DFT results

| Crystal | Space group | System | Theory | Result |
|---|---|---|---|---|
| NiCu2In | No. 123 | - | LDA | formation energy per atom -0.05 eV atom⁻¹ |
| Ti2TaMoC4 | P2/m | - | PET-OMat-S (machine-learned potential) | formation energy per atom -0.65 eV atom⁻¹ |
| YSc2GaN4 | No. 65 | (001)-plane biaxial strain: -2.4%, cell clamped out of plane | r²SCANh | computed bandgap 1.38 eV |
| Cs2CaMgF6 | No. 225 | - | PBEsol | lowest optical phonon frequency at Γ (imaginary shown as negative) 82.60 cm⁻¹; ε_∞ (isotropic average) 2.474; long-wavelength refractive index n_∞ averaged over polarisation directions 1.573; birefringence n_∥ − n_⊥ relative to the optic axis 0.000 |
| Na3In2GaO6 | No. 12 | - | PBEsol | computed bandgap 2.16 eV |
| BeCdGe2P4 | No. 82 | - | TM | directional harmonic mean hole mass ⟨1/m_h*⟩⁻¹ 0.254 m₀ |
| Mo4Sn3PbO16 | R3 | - | PBEsol | static relative permittivity 21.2 |
| Pb3CdS2Se2 | R3m | +2.4% shear strain between [11-20] and [1-100] | HSE06 | lowest optical phonon frequency at Γ (imaginary shown as negative) 24.39 cm⁻¹ |